Computed values

HSE06 gives CaInGeH (P3m1) a CBM effective mass of 0.28 m_0.
PBEsol gives CaSnAs2O8 (C2/m) a CBM effective mass of 0.44 m_0.
LDA gives Ga2SiS (I-42d) (remark: doubtful) a CBM effective mass of 0.43 m_0.
r2SCAN predicts that LiGaSeS (I212121) has a CBM effective mass of 0.32 m_0.
HSE06 gives TlGa2AlAs4 (I-42m) a CBM effective mass of 0.05 m_0.
r²SCAN+D3(BJ) predicts that As3PO4F4 (P1) has a CBM effective mass of 1.05 m_0.
r²SCAN+D4 gives AgZnGaS3 (Cm) a CBM effective mass of 0.18 m_0.
TASK predicts that Al2S2Te (I41md) has a CBM effective mass of 0.47 m_0.
LDA gives ScAgS2 (P-3m1) a CBM effective mass of 0.29 m_0.
HISS predicts that ordered La2S2Te0.5Se0.5 (C2/m) has a CBM effective mass of 0.56 m_0.
TM gives In3GaAlSb5 (Cm) (remark: doubtful: the cell isn't fully relaxed) a CBM effective mass of 0.03 m_0.
r²SCAN+D3(BJ)-ATM gives Na2LiSe3 (Cm) a CBM effective mass of 0.54 m_0.
vdW-DF-C09 predicts that SrPtWO6 (P312) (remark: doubtful) has a CBM effective mass of 2.40 m_0.
LDA gives BeLiVO4 (I-4) a CBM effective mass of 3.67 m_0.
PBEsol gives cadmium indium sulfide (CdIn2S4) (I-4) (remark: doubtful) a CBM effective mass of 0.18 m_0. Measurements on CdIn2S4 (phase not stated) find an electron mass of 0.19 m_e (70 to 500 K, Hall and Seebeck effects).
PBEsol predicts that BeAl2SiN4 (I-42m) has a CBM effective mass of 0.37 m_0.
PBEsol predicts that Cs2Na2PoTe (Imma) has a CBM effective mass of 0.20 m_0.
HSE06 gives Rb2SnH6 (P-3m1) a CBM effective mass of 0.39 m_0.
EV93 gives InGaAlN3 (Cm) a CBM effective mass of 0.18 m_0.
r2SCAN gives In4SiGe3P4 (Cm) a CBM effective mass of 0.06 m_0.
PBEsol predicts that SnCd4SeTe4 (R3m) has a CBM effective mass of 0.28 m_0.
PBEsol gives Rb2LiIrCl6 (I4/m) (remark: doubtful) a CBM effective mass of 0.79 m_0.
HSE06 predicts that V4Co4Si3Ge (P-43m) has a CBM effective mass of 0.40 m_0.
LDA predicts that calcium scandate (CaSc2O4) (P21/m) has a CBM effective mass of 1.27 m_0.
r2SCAN predicts that Be2Hg2ZnS5 (I-4m2) has a CBM effective mass of 0.18 m_0.
r²SCAN+rVV10 predicts that In2Al4Se3S3 (Cm) has a CBM effective mass of 0.56 m_0.
r2SCAN gives KNaCdSiS2Se2 (P1) a CBM effective mass of 0.25 m_0.
r2SCAN gives Zr2TiS3Se3 (R3) a CBM effective mass of 0.67 m_0.
vdW-DF3-opt2 gives Ag2AlBO4 (I-4) a CBM effective mass of 0.37 m_0.
AM05+U predicts that Zn3HgSe4 (Cm) has a CBM effective mass of 0.07 m_0.
BLYP gives ordered Mg0.6Zn0.4S0.6Se0.4 (Cm) a CBM effective mass of 0.19 m_0.
r2SCAN predicts that FrRuCl2F4 (P-1) (remark: not the ground state; doubtful) has a CBM effective mass of 2.52 m_0.